Simulation summary

When Ti$_{4}$GeN$_{3}$ (space group P6$_{3}$/mmc, hexagonal) is calculated with r²SCAN+DMFT at 600 K, paramagnetic, the mass enhancement by DMFT is 1.16, the electronic heat capacity coefficient γ by DMFT, per formula unit is 10.1 mJ/(mol K²), the instantaneous local moment by DMFT is 1.52 μB, the lasting local moment by DMFT is 0.12 μB and the paramagnet's gap by DMFT is 0.0 eV.